Calculated properties

When Zn₂SnO₄ (P₄₁₂₂) with 1.56% of the O atoms replaced by F (7.7×10²⁰ cm⁻³) (periodic array of neutral dopants, site beside 3 Zn and 1 Sn, at the undoped r2SCAN lattice, site symmetry 1) is calculated with r2SCAN meta-GGA (remark: not checked against measurements; another form is close in energy, and other methods may prefer it), the spin-orbit-induced change in the band-filling energy E_F − E_c of the undoped host at equivalent rigid-band electron doping is 0.000 eV.